Calculated properties

* Si(111) with one H on each top Si atom, etch step (*Si)GeH3 + HCl(g) → *SiH + GeH3Cl(g) (HCl breaking the last Ge-Si back bond), 1.15 nm² supercell: r2SCAN+rVV10 bond length of the newly formed Si–H bond in the product state 1.50 Å